Compound	Symmetry	Method	ρ_calc [g cm⁻³]	Average nearest-neighbour interatomic distance [angstrom]	Mean bond length at the Mg site for 6-fold coordination [angstrom]	Mean bond length at the Ca site for 6-fold coordination [angstrom]
CaMgC2N4	P2/m	r2SCAN	2.387	1.496	2.245	2.419